Q: What does HSE06 give for a V₂Mo₁₃(010) slab (P1̄) (12.7 Å slab)?
A: The average DOS within approximately ±0.2 eV of the Fermi level is 0.534 states/eV per atom.

Task: estimate the HSE06 result for a Sc₃CoIn(101̄0) slab (P6₃/mmc) (11.8 Å slab).
Answer: average DOS within approximately ±0.2 eV of the Fermi level 0.585 states/eV per atom

Task: estimate the r2SCAN result for an YPtZnAl₂(100) slab (I4mm) (12.2 Å slab).
Answer: average DOS within approximately ±0.2 eV of the Fermi level 0.629 states/eV per atom

Task: estimate the r²SCAN+SOC result for SrHfP₂ (R3m).
Answer: average DOS within approximately ±0.2 eV of the Fermi level 0.114 states/eV per atom

Task: estimate the HSE12s result for a Pt₅PdCu₆(001) slab (P2/m) (13.0 Å slab).
Answer: average DOS within approximately ±0.2 eV of the Fermi level 0.348 states/eV per atom

Q: What does r2SCAN give for BaPtIn₃ (P4/nmm) (remark: doubtful)?
A: The average DOS within approximately ±0.2 eV of the Fermi level is 0.548 states/eV per atom.

Q: What does LDA give for a thin film exposing the (001) face of NiAu₂Zn₂ (thickness: approx. 11 Å, indexing: ordered cell, substitution: Mg for outermost Zn)?
A: The average DOS within approximately ±0.2 eV of the Fermi level is 0.448 states/eV per atom.

Q: What does HSE06 give for a W₄Mo₃(110) slab (C2/m) (8.6 Å slab)?
A: The average DOS within approximately ±0.2 eV of the Fermi level is 0.576 states/eV per atom.

Q: What does rev-vdW-DF2 give for a thin film exposing the (101) face of Y₅RuAg₄ (thickness: approx. 10 Å, indexing: ordered cell, substitution: Au for outermost Ag)?
A: The average DOS within approximately ±0.2 eV of the Fermi level is 0.901 states/eV per atom.

Q: What does r²SCAN+SOC give for a CaCuPtGe₂(100) slab (I4̄m2) (6.3 Å slab) (remark: doubtful)?
A: The average DOS within approximately ±0.2 eV of the Fermi level is 0.568 states/eV per atom.

Task: estimate the PBEsol result for TiNbMo₂N₄ (P6̄m2).
Answer: average DOS within approximately ±0.2 eV of the Fermi level 0.404 states/eV per atom, Voigt–Reuss–Hill shear modulus 239.5 GPa, modulus of elasticity (Hill average) 583.0 GPa, C11 607.3 GPa, C12 179.1 GPa and C13 186.0 GPa

Q: What does AM05 give for a LaYAsSb(112̄0) slab (R3m) (10.8 Å slab)?
A: The average DOS within approximately ±0.2 eV of the Fermi level is 0.366 states/eV per atom.

Task: estimate the r²SCAN+SOC result for a KAu₃Sn₃(010) slab (Pmmn) (11.5 Å slab).
Answer: average DOS within approximately ±0.2 eV of the Fermi level 0.341 states/eV per atom

Q: What does r2SCAN give for a ZrAuCu(100) slab (I4mm) (3.4 Å slab) (remark: doubtful)?
A: The average DOS within approximately ±0.2 eV of the Fermi level is 0.403 states/eV per atom.

Q: What does HSE06 give for a NbRu₄CuAl₄(010) slab (Amm2) (6.3 Å slab)?
A: The average DOS within approximately ±0.2 eV of the Fermi level is 0.335 states/eV per atom.

Q: What does PBEsol give for Ca₂Pd₂Bi (C2/c)?
A: The average DOS within approximately ±0.2 eV of the Fermi level is 0.459 states/eV per atom, the Voigt–Reuss–Hill shear modulus is 23.29 GPa, the modulus of elasticity (Hill average) is 62.36 GPa, the Voigt-Reuss-Hill Poisson ratio ν_VRH is 0.339, the speed of sound (longitudinal, polycrystalline) is 3.614 km/s and the polycrystalline transverse sound velocity is 1.784 km/s.

Task: estimate the PBEsol result for a CoCuSn₂(101̄0) slab (P3̄m1) (13.8 Å slab).
Answer: average DOS within approximately ±0.2 eV of the Fermi level 0.676 states/eV per atom

Q: What does HISS give for the (10-10) surface of Ba2Pt3Zn6 (P-62m) (6.8 Å film)?
A: The average DOS within approximately ±0.2 eV of the Fermi level is 0.341 states/eV per atom.

Task: estimate the r2SCAN result for SrPdP (I4₁md).
Answer: average DOS within approximately ±0.2 eV of the Fermi level 0.424 states/eV per atom

Task: estimate the HSE06 result for the (11-20) surface of Nb4GaC2P (P-6m2) (4.8 Å film).
Answer: average DOS within approximately ±0.2 eV of the Fermi level 0.423 states/eV per atom

Task: estimate the r²SCAN+SOC result for an Y₅PdAl₄(110) slab (P4/mmm) (10.0 Å slab).
Answer: average DOS within approximately ±0.2 eV of the Fermi level 0.599 states/eV per atom

Q: What does PBEsol give for an InGa₂N₂As(100) slab (Imm2) (5.2 Å slab)?
A: The average DOS within approximately ±0.2 eV of the Fermi level is 0.110 states/eV per atom.

Task: estimate the HSE06 result for GdNiAl (P6̄2m).
Answer: average DOS within approximately ±0.2 eV of the Fermi level 0.552 states/eV per atom, degree of spin polarisation around E_F 2.02 % and largest local magnetic moment (spin contribution) 7.157 μ_B

Task: estimate the r2SCAN result for BaMgAg (P4/nmm).
Answer: average DOS within approximately ±0.2 eV of the Fermi level 0.873 states/eV per atom